Calculated properties

According to GW (G0W0@PBEsol), strontium pyrotantalate (space group Cmcm) (strained +1.12% in shear between [100] and [001]) has a computed minimum direct band gap of 4.673 eV. When unstrained Sr2Ta2O7 (Cmcm) is measured, the band gap is 4.6 eV (powder).